Compound, Symmetry, Functional, Exfoliation energy [meV/Å²]
Sn2TaSe2, P63/mmc, rev-vdW-DF2, 57.5